the transition state of the gas-phase protolysis Rh(MeCp)(chd) + CH3OH → Rh(CH3O)(chd) + MeCpH (singlet path; MeCpH: 1-methylcyclopentadiene, chd: 1,3-cyclohexadiene) was studied in ωB97X-D3(BJ), where its Rh-C distance (breaking bond) equals 2.34 Å, its Mayer bond index of the breaking Rh···C bond equals 0.79, its H-O distance (breaking bond) equals 1.28 Å, its Mayer bond index of the breaking H···O bond equals 0.34, its length of the forming Rh–O bond equals 2.03 Å and its Rh–O Mayer bond order (forming bond) equals 0.36. the gas-phase conversion of Rh(CH2CHCH2)3 to Rh(CH2CHCH2)2(SiCl3) via silylation by Si2Cl6 with release of SiCl3CH2CHCH2 was studied in ωB97X-D3(BJ), where its length of the reacting Rh–C bond in the first reactant equals 2.13 Å, its MBO of the reacting Rh–C bond in reactant 1 equals 1.77, its Rh Hirshfeld charge (first reactant) equals 0.39 e, its reactive silicon–silicon bond length in the second reactant equals 2.31 Å, its Mayer bond order of the reacting Si–Si bond in the second reactant equals 0.90 and its Si Hirshfeld charge (reaction site, second reactant) equals 0.24 e. the product complex of the gas-phase protolysis Rh(EtCp)(cod) + N2H4 → Rh(NH2NH)(cod) + EtCpH (singlet; EtCpH: 1-ethylcyclopentadiene, cod: 1,5-cyclooctadiene) was studied in ωB97X-D3(BJ), where its Rh-C internuclear distance for the bond broken in going from reactants to products equals 2.25 Å, its Mayer bond order (MBO) of the Rh–C bond cleaved during the reaction equals 0.99, its H-N internuclear distance for the bond broken in going from reactants to products equals 2.62 Å, its Mayer bond order (MBO) of the H–N bond cleaved during the reaction equals 0.00, its r_Rh–N (bond formed during the reaction) equals 2.00 Å and its MBO of the Rh–N bond that forms in the reaction equals 1.11. Within ωB97X-D3(BJ), the gas-phase reaction Rh(CH2CHCH2)(CO)2 + CH3SH → Rh(CH3S)(CO)2 + CH3CHCH2 is found to have a length of the reacting Rh–C bond in the first reactant of 2.17 Å, a MBO of the reacting Rh–C bond in reactant 1 of 1.51, a Rh Hirshfeld charge (first reactant) of 0.16 e, an internuclear distance of the reacting H–S bond in the second reactant of 1.34 Å and a Mayer bond index for the H-S bond that reacts in the second reactant of 0.98.